Computed values

At the r²SCAN level, interstitial carbon atom at the Frank partial dislocation bounding an extrinsic stacking fault in cubic Si (elemental silicon) [Fd3̄m, #227] (Burgers vector 1/3⟨111⟩, line along ⟨110⟩, fault plane (111), core structure: 5/7 ring, with every atom fourfold, one defect per 15.4 Å of line) shows a nearest-neighbour distance of C in the bulk, charge state 0 of 1.73 Å, a Löwdin charge of C in the bulk, charge state 0 of -1.02 e and a ΔV_rel (bulk, q = 0) of 7.9 Å³.

At the GGA-PBEsol level, C interstitial at the 1/2⟨111⟩ screw dislocation in cubic Ta (elemental tantalum) [Im3̄m, #229] (b = 1/2⟨111⟩, line direction ⟨111⟩, defect spacing of 8.5 Å along the line) shows a shortest bond length of C at the dislocation core of 2.08 Å, a Löwdin charge on C at the dislocation core of -0.66 e, a lowest-energy site to core center distance of 3.7 Å and an excess Voronoi cell volume at its preferred segregation site in the solute-free core of 1.2 %.